- MnPdNi6 [P-6m2]: r2SCAN total magnetic moment per atom 1.06 μB/atom
- FeCo3Ni3 [I4mm]: PBEsol total magnetic moment per atom 1.31 μB/atom
- orthorhombic Ti₃MoCo₂Si₃ (0 1 0) surface [Amm2, No. 38], 5.4 Å thick: r2SCAN total magnetic moment per atom 0.30 μB/atom
- Co₄Cu, slab model of the (110) surface, approx. thickness: 12 Å, orientation: {210} (parent cubic basis), substitution: Ni for outermost Co: PBEsol total magnetic moment per atom 1.21 μB/atom
- tetragonal NbMoF₆ [P4/mmm, No. 123]: HSE06 (remark: doubtful) total magnetic moment per atom 0.38 μB/atom
- trigonal IrRhCoCu (11-20) surface [P3m1, No. 156], 5.3 Å thick: HSE06 total magnetic moment per atom 0.99 μB/atom
- Sr₂Ni₃, slab model of the (100) surface, t ≈ 8 Å, outermost Sr atoms replaced with Eu: HISS total magnetic moment per atom 1.89 μB/atom
- MgLa2VO6 [R-3], (11-20) surface, 11.1 Å film: r2SCAN total magnetic moment per atom 0.10 μB/atom
- tetragonal CoAg₃Zn₄ (1 1 0) surface [P4/mmm, No. 123], 8.0 Å thick: r2SCAN total magnetic moment per atom 0.20 μB/atom
- rhombohedral CoNi₃ (11-20) surface [R-3m, No. 166], 3.7 Å thick: r2SCAN total magnetic moment per atom 1.10 μB/atom
- TiMn2Pt3 [Cmmm], (010) surface, 5.9 Å film: r2SCAN+SOC (remark: not the ground state; doubtful) total magnetic moment per atom 1.32 μB/atom
- La3RhO7 [Cmcm]: PBEsol+SOC total magnetic moment per atom 0.18 μB/atom
- tetragonal YFeB (1 0 1) surface [P4/nmm, No. 129], 12.7 Å thick: HSE06 total magnetic moment per atom 0.56 μB/atom
- monoclinic Ni₂Co₈Pt [C2/m, No. 12]: PBEsol total magnetic moment per atom 1.36 μB/atom
- Li14Cu2O9 [P-3]: HSE12s total magnetic moment per atom 0.08 μB/atom
- TiCo5 [Cmmm], (100) surface, 3.5 Å film: r2SCAN (remark: doubtful) total magnetic moment per atom 1.22 μB/atom
- PdFe4Pt2 [Cm]: r2SCAN total magnetic moment per atom 1.86 μB/atom
- orthorhombic ZrMnZn₂Cu₂ [Imm2, No. 44]: LDA total magnetic moment per atom 0.46 μB/atom
- NaCl-type GdP (0 0 1) surface, 11.3 Å thick: LDA (VWN) total magnetic moment per atom 3.50 μB/atom
- rhombohedral AgCrTe₂ (11-20) surface [R-3m, No. 166], 3.9 Å thick: r2SCAN+rVV10 total magnetic moment per atom 0.75 μB/atom
- YIr₂O₆, slab model of the (11-20) surface, around 10 Å in thickness, indices relative to the ordered structure's axes: LDA (remark: not the ground state) total magnetic moment per atom 0.00 μB/atom
- TaNb₈, slab model of the (100) surface, t ≈ 10 Å, outermost Nb atoms replaced with Cr: r2SCAN total magnetic moment per atom 1.00 μB/atom
- orthorhombic MnCo₂NiPt₄ [Fmm2, No. 42]: MGGAC total magnetic moment per atom 1.30 μB/atom
- trigonal MnSeTe [P3m1, No. 156]: LDA total magnetic moment per atom 0.78 μB/atom
- hexagonal PrAgPb (10-10) surface [P6₃mc, No. 186], 8.4 Å thick: PBEsol (remark: not the ground state) total magnetic moment per atom 0.77 μB/atom
- monoclinic Ni₄Cu [C2/m, No. 12]: r2SCAN total magnetic moment per atom 0.53 μB/atom
- trigonal Co₂AgAl (11-20) surface [P3m1, No. 156], 6.7 Å thick: r2SCAN total magnetic moment per atom 0.93 μB/atom
- RuCoNiAl, (100) film, about 7 Å thick, with Ti for the outermost Al: r2SCAN total magnetic moment per atom 0.69 μB/atom
- orthorhombic Sc₆IrCo₅ [Cmmm, No. 65]: vdW-DF-cx total magnetic moment per atom 0.04 μB/atom
- Rh₄NiZn, slab model of the (100) surface, about 13 Å thick, orientation given in the ordered crystal's axes, with cobalt in place of the outermost nickel: r2SCAN total magnetic moment per atom 0.56 μB/atom
- MgPt4Ni3Pd [Fmm2]: HSE06 total magnetic moment per atom 0.46 μB/atom
- MgNi₅, slab model of the (010) surface, t ≈ 11 Å, outermost Ni atoms replaced with Au: LDA total magnetic moment per atom 0.15 μB/atom